Calculated properties

r²SCAN on r²SCAN+rVV10 geometries gives one N2 molecule in WO3 glass (remark: not checked against measurements; a learned potential made the glass; its cells are open ones, with large voids; in some cells the gas only turns or shifts at the saddle, or a lower path may be missing, or the top is approximate, as no saddle converged, or what the saddle joins is unconfirmed, or counted from a lower form of the glass, or the barrier is only a lower bound for its path) a median E_a for diffusion (highest transition state on the easiest route through the glass vs. the most stable site, n = 3 cells) of 0.09 eV.